First-principles data

hexagonal La2O3, complex formed by substitutional Hf on the La site and substitutional Y on the La site, charge 0, spin 1/2, about C1 symmetry, nucleus: La with 7 O at 2.34 to 2.75 Å, 3.85 Å from the atom with the most spin; DD-PBE0 on HSE06 geometries (remark: the isotropic part lacks core polarization); ¹³⁹La Fermi contact hyperfine coupling 20.9 MHz; anisotropic ¹³⁹La hyperfine coupling constant b (A∥ = a + 2b) -0.42 MHz